Calculated properties

formula  symmetry  case  functional  remark  result
MgPb3S4  R-3m, no. 166  -  SevenNet-l3i5 (machine-learned potential)  -  shear modulus (Hill average) 26.05 GPa; Young's modulus (Hill average) 68.04 GPa; elastic constant C11 84.43 GPa; elastic constant C12 41.41 GPa; elastic constant C13 45.57 GPa; elastic constant C33 93.95 GPa
Cd3SbBr3  Pm, no. 6  with the lattice vectors of Cd3SbI3  r2SCAN meta-GGA  -  shear modulus (Hill average) 6.50 GPa; Young's modulus (Hill average) 16.74 GPa; Poisson's ratio (Hill average) 0.288; longitudinal speed of sound in a polycrystal 2.341 km/s; transverse speed of sound in a polycrystal 1.277 km/s
VRuFeIn  F-43m  -  HSE12s  -  shear modulus (Hill average) 111.3 GPa; Young's modulus (Hill average) 284.1 GPa; elastic constant C11 343.2 GPa; elastic constant C12 146.5 GPa; elastic constant C44 120.8 GPa; Poisson's ratio (Hill average) 0.277
ScCN2F  Cmcm, no. 63  -  DFT (PBEsol)  -  shear modulus (Hill average) 44.81 GPa; Young's modulus (Hill average) 112.0 GPa; Poisson's ratio (Hill average) 0.250; longitudinal speed of sound in a polycrystal 6.346 km/s; transverse speed of sound in a polycrystal 3.665 km/s
Pd5Al  Pmmn, no. 59  -  MACE-MPA-0 (machine-learned potential)  -  shear modulus (Hill average) 40.86 GPa; Young's modulus (Hill average) 112.7 GPa; Poisson's ratio (Hill average) 0.379; longitudinal speed of sound in a polycrystal 4.518 km/s; transverse speed of sound in a polycrystal 1.997 km/s; elastic Debye temperature 271.5 K
Sb2InSn  Cmmm, no. 65  -  MACE-MPA-0 (machine-learned potential)  -  shear modulus (Hill average) 19.97 GPa; Young's modulus (Hill average) 52.40 GPa; highest zone-centre vibration of the computed cell 105.2 cm⁻¹; Poisson's ratio (Hill average) 0.312; longitudinal speed of sound in a polycrystal 3.266 km/s; transverse speed of sound in a polycrystal 1.708 km/s
Sc2MoO6  I-42m  on the lattice of Lu2MoO6  r2SCAN meta-GGA  -  shear modulus (Hill average) 40.49 GPa; Young's modulus (Hill average) 105.9 GPa; elastic constant C11 127.5 GPa; elastic constant C12 91.95 GPa; elastic constant C13 51.02 GPa
MnFe3Al2  Cmmm  -  PET-OMat-S (machine-learned potential)  -  shear modulus (Hill average) 98.14 GPa; Young's modulus (Hill average) 240.0 GPa; Poisson's ratio (Hill average) 0.223; longitudinal speed of sound in a polycrystal 6.439 km/s; transverse speed of sound in a polycrystal 3.846 km/s; elastic Debye temperature 560.9 K
ordered Cd0.25Mg0.75Se  I-42m, no. 121  -  DFT (PBEsol)  -  shear modulus (Hill average) 15.03 GPa; Young's modulus (Hill average) 40.90 GPa; elastic constant C11 60.17 GPa; elastic constant C12 43.27 GPa; elastic constant C13 43.22 GPa
ordered Hg0.25Zn0.75S0.75Se0.25  P3m1, no. 156  -  DFT (PBEsol)  -  shear modulus (Hill average) 26.02 GPa; Young's modulus (Hill average) 69.23 GPa; elastic constant C11 100.7 GPa; elastic constant C12 49.80 GPa; elastic constant C13 45.41 GPa; elastic constant C33 133.6 GPa
SiS2  P42/nmc  on the lattice of GeS2  rVV10  doubtful: a control may not isolate what it is meant to, or may not be quite as described  shear modulus (Hill average) 19.68 GPa; Young's modulus (Hill average) 47.24 GPa; elastic constant C11 131.3 GPa; elastic constant C12 -10.95 GPa; elastic constant C13 8.30 GPa; elastic constant C44 10.79 GPa
AuSbAs  P2_13, no. 198  -  PET-OMAD-S (machine-learned potential)  -  shear modulus (Hill average) 28.54 GPa; Young's modulus (Hill average) 77.34 GPa; elastic constant C11 134.4 GPa; elastic constant C12 66.15 GPa; elastic constant C44 25.31 GPa; Poisson's ratio (Hill average) 0.355
Au2InBi  P4/mmm, no. 123  -  PET-MAD-S 1.6 (machine-learned potential)  -  shear modulus (Hill average) 11.54 GPa; Young's modulus (Hill average) 32.94 GPa; elastic constant C11 91.79 GPa; elastic constant C12 84.74 GPa; elastic constant C13 46.10 GPa; elastic constant C33 137.3 GPa
ordered Sr0.25Ca0.75O3  C2, no. 5  -  SevenNet-l3i5 (machine-learned potential)  -  shear modulus (Hill average) 23.27 GPa; Young's modulus (Hill average) 62.57 GPa; Poisson's ratio (Hill average) 0.345; longitudinal speed of sound in a polycrystal 5.656 km/s; transverse speed of sound in a polycrystal 2.753 km/s; elastic Debye temperature 386.6 K
ordered Ga0.5Al0.5As0.5Sb0.5  P3m1, no. 156  with the lattice vectors of GaAlPSb  PET-OMAD-S (machine-learned potential)  -  shear modulus (Hill average) 29.60 GPa; Young's modulus (Hill average) 78.12 GPa; elastic constant C11 111.8 GPa; elastic constant C12 55.00 GPa; elastic constant C13 43.56 GPa; elastic constant C33 142.5 GPa
Mo3Rh2Cu3  R32, no. 155  -  MACE-MPA-0 (machine-learned potential)  -  shear modulus (Hill average) 71.47 GPa; Young's modulus (Hill average) 193.7 GPa; elastic constant C11 310.3 GPa; elastic constant C12 171.0 GPa; elastic constant C13 181.8 GPa; elastic constant C33 311.8 GPa